DFT results

gallium(III) nitride (GaN), Zn–Zn complex (Zn_Ga–Zn_Ga), charge -1, spin 1/2, about Cs symmetry, nucleus: Ga with 4 N at 1.92 to 1.96 Å, 3.69 Å from the atom with the most spin, mean of 2 alike by HSE06 (remark: the isotropic part lacks core polarization) -> gallium-69 hyperfine parameter along the principal axis of weakest coupling -17.6 MHz, ⁶⁹Ga principal hyperfine coupling constant (second largest in magnitude) -18.6 MHz, principal value of A(⁶⁹Ga) with the greatest magnitude -19.0 MHz